- low-density amorphous InGaZnO4 (5.24 g/cm³), O atom (neighbours Ga at 1.85 Å (which has 4 O), Zn at 2.10 Å (4 O), In at 2.22 Å (5 O), In at 2.25 Å (5 O)), defect-free quenched configuration #7, spectral broadening 1 eV, measured ZnO peak used as the energy calibration standard: r2SCAN with half a core hole (remark: not checked against measurements; a learned potential made the glass) O K-edge absorption intensity at the top of peak 1 of 4 (as a cross section) 1.48 Mb, oxygen K-edge photoabsorption cross section at peak 2 of 4 0.79 Mb, O K-edge XAS peak height (absolute cross section, 3rd of 4 peaks) 0.82 Mb, maximum cross-section of the 4th of 4 peaks in the O K-edge absorption spectrum 0.79 Mb